Simulation summary

1. amorphous In-Zn oxide (In:Zn = 1:2), nearest metal to an H on metal at an O vacancy holding one H (charge -1; with two electrons trapped on metals): r2SCAN ΔSCF (remark: not checked against measurements; a learned potential made the glass; without the cell's charged background, about 0.2 eV higher per unit of positive charge; most sites may ionize in a larger cell; some sites include a lasting rearrangement of the glass; most sites are probably less stable than at charge +1) mean Zn 2p core-level binding-energy shift over 23 Zn sites (relative to the Zn mean in the defect-free film) 0.13 eV, Zn 2p binding energy minus its mean value in the defect-free film (minimum over 23 Zn sites) -0.33 eV, E_b(Zn 2p, highest of 23 Zn sites) − E_b(Zn 2p, defect-free film mean) 0.45 eV, mean Zn 2p binding-energy shift of the 17 sites coordinated by 3 O and 1 H, referenced to the mean for Zn in the defect-free film 0.20 eV, mean Zn 2p binding-energy shift of the 6 sites coordinated by 4 O and 1 H, referenced to the mean for Zn in the defect-free film -0.04 eV
2. amorphous GaZnO_x (Ga/Zn = 1/1), metal atom (of those within 4 Å) whose 1s level changes most at interstitial H (charge +1): r2SCAN ΔSCF (remark: not checked against measurements; a learned potential made the glass; without the cell's charged background, about 0.2 eV higher per unit of positive charge; some sites include a lasting rearrangement of the glass) Zn 2p binding energy minus its mean value in the defect-free film (minimum over 14 Zn sites) -0.18 eV, E_b(Zn 2p, highest of 14 Zn sites) − E_b(Zn 2p, defect-free film mean) 0.92 eV
3. anatase TiO2 in I41/amd, Zn on Ti's site, charge 0, atom: Zn with 5 O at 1.94 to 2.15 Å, part of the defect: r2SCAN ΔSCF (remark: such values missed their lab check, which had only other elements; metastable, as the same atoms form a lower defect) Zn 2p binding energy minus that of zinc substituting for titanium in charge state -2 0.47 eV, initial-state contribution to the Zn 2p core-level shift relative to substitutional Zn on the Ti site in charge state -2 0.53 eV, final-state contribution to the Zn 2p core-level shift relative to Zn on the Ti site in charge state -2 -0.06 eV
4. amorphous Ga-Zn oxide (Ga:Zn = 2:1), Zn atom (neighbours O at 1.85, 1.90 and 1.95 Å; nearest metal Ga at 2.85 Å; 2.48 Å from the defect) at an O vacancy (charge +2; the missing O was bonded to 2 Ga and 1 Zn; nearest metals Ga at 1.9 Å, Ga at 2.1 Å, Zn at 2.5 Å, Ga at 3.4 Å and Ga at 3.5 Å): r2SCAN ΔSCF (remark: not checked against measurements; a learned potential made the glass; without the cell's charged background, about 0.2 eV higher per unit of positive charge) Zn 2p XPS binding energy shift vs. the mean over Zn atoms in the defect-free film 0.77 eV
5. amorphous Ga-Zn oxide (Ga:Zn = 5:1), Zn atom (with a share of the trapped electrons; neighbours O at 1.95, 2.08 and 2.39 Å; nearest metal Ga at 2.36 Å; 2.25 Å from the defect) at interstitial H (charge -1; as a hydroxyl; nearest metals Zn at 2.2 Å, Ga at 2.6 Å, Ga at 2.7 Å, Ga at 2.8 Å and Ga at 2.9 Å): r2SCAN ΔSCF (remark: not checked against measurements; a learned potential made the glass; metals trap two of the electrons; includes a lasting rearrangement of the glass; without the cell's charged background, about 0.2 eV higher per unit of positive charge) Zn 2p XPS binding energy shift vs. the mean over Zn atoms in the defect-free film 0.27 eV
6. amorphous phase of In-Ga-Zn-O with 1:4:1 cation stoichiometry, Zn atom (neighbours O at 2.00, 2.02, 2.04 and 2.17 Å; H at 1.67 Å; nearest metal Ga at 2.89 Å; 1.67 Å from the defect) at interstitial H (charge -1; as H on metal; nearest metals Zn at 1.7 Å, In at 1.8 Å, Ga at 2.8 Å, Ga at 2.9 Å and Ga at 3.4 Å): LAK ΔSCF on r2SCAN geometries (remark: not checked against measurements; a learned potential made the glass; usually not the lowest form at this charge; without the cell's charged background, about 0.2 eV higher per unit of positive charge) Zn 2p XPS binding energy shift vs. the mean over Zn atoms in the defect-free film -0.33 eV
7. amorphous HfO2 on an amorphous In3GaZn2O8 substrate, Zn atom (bonded to 3 O at 1.97 to 2.15 Å and 1 Ga at 2.48 Å; 1.6 Å from the defect's centre; 1.3 Å into the amorphous In3GaZn2O8 from the interface) at an O vacancy (charge 0; 0.5 Å into the amorphous In3GaZn2O8 from the interface) in a stack: HSE06 ΔSCF (remark: atoms' shifts narrowly missed their lab check; one small model of the interface) Zn 2p chemical shift relative to the same atom in the absence of the defect 0.24 eV
8. amorphous InZnO_x (In/Zn = 1/1), Zn atom (with a share of the trapped electrons; neighbours O at 1.92, 2.00 and 2.16 Å; nearest metal In at 2.63 Å; 1.57 Å from the defect) at an O vacancy with one H 4.1 Å away (charge -1; as H on metal; the missing O was bonded to 2 In and 2 Zn; the metals nearest to the vacant site are Zn at 1.6 Å, In at 1.8 Å, In at 2.5 Å, In at 3.1 Å and Zn at 3.3 Å): r2SCAN ΔSCF (remark: not checked against measurements; a learned potential made the glass; metals trap two of the electrons, and in HSE06 such forms are almost never as stable as charge +1; without the cell's charged background, about 0.2 eV higher per unit of positive charge) Zn 2p XPS binding energy shift vs. the mean over Zn atoms in the defect-free film 0.23 eV
9. amorphous In-Ga-Zn oxide (In:Ga:Zn = 1:3:6), Zn atom (with a share of the trapped electrons; neighbours O at 1.95, 2.06 and 2.10 Å; nearest metal Zn at 2.42 Å; 2.85 Å from the defect) at interstitial H (charge -1; as a hydroxyl; nearest metals Zn at 2.6 Å, Zn at 2.7 Å, Zn at 2.9 Å, Ga at 3.0 Å and In at 3.2 Å): r2SCAN ΔSCF (remark: not checked against measurements; a learned potential made the glass; it may ionize in a larger cell; metals trap two of the electrons, and in HSE06 such forms are almost never as stable as charge +1; without the cell's charged background, about 0.2 eV higher per unit of positive charge) Zn 2p XPS binding energy shift vs. the mean over Zn atoms in the defect-free film -0.15 eV
10. reduced-density amorphous InGaZnO4 (ρ = 5.53 g cm⁻³), Zn atom (neighbours O at 1.91, 1.96, 1.98 and 2.18 Å; nearest metal Ga at 2.78 Å; 3.26 Å from the defect) at an O vacancy (charge +2; the missing O was bonded to 1 In, 1 Ga and 2 Zn; nearest metals Zn at 1.5 Å, Ga at 2.3 Å, In at 2.4 Å, Ga at 3.2 Å and Zn at 3.3 Å): r2SCAN ΔSCF (remark: not checked against measurements; a learned potential made the glass; without the cell's charged background, about 0.2 eV higher per unit of positive charge) Zn 2p XPS binding energy shift vs. the mean over Zn atoms in the defect-free film -0.22 eV
11. amorphous In-Ga-Zn oxide (In:Ga:Zn = 3:1:1), Zn atom (neighbours O at 2.00, 2.02, 2.05 and 2.11 Å; H at 1.72 Å; nearest metal In at 2.81 Å; 1.72 Å from the defect) at interstitial H (charge -1; as H on metal; nearest metals Zn at 1.7 Å, In at 1.8 Å, Zn at 2.8 Å, Ga at 3.1 Å and In at 3.2 Å): HSE06 ΔSCF on r2SCAN geometries (remark: not checked against measurements; a learned potential made the glass; usually not the lowest form at this charge; without the cell's charged background, about 0.2 eV higher per unit of positive charge) Zn 2p XPS binding energy shift vs. the mean over Zn atoms in the defect-free film 0.08 eV
12. amorphous In-Zn oxide (In:Zn = 1:3), Zn atom (with a share of the trapped electrons; neighbours O at 2.03 and 2.10 Å; H at 1.58 Å; nearest metal Zn at 2.66 Å; 1.28 Å from the defect) at an O vacancy holding one H (charge -1; as H on metal; the missing O was bonded to 1 In and 3 Zn; nearest metals Zn at 1.3 Å, In at 2.0 Å, Zn at 2.1 Å, Zn at 2.3 Å and Zn at 3.1 Å): HSE06 ΔSCF on r2SCAN geometries (remark: not checked against measurements; a learned potential made the glass; it may ionize in a larger cell; metals trap two of the electrons, and in HSE06 such forms are almost never as stable as charge +1; without the cell's charged background, about 0.2 eV higher per unit of positive charge) Zn 2p XPS binding energy shift vs. the mean over Zn atoms in the defect-free film 0.41 eV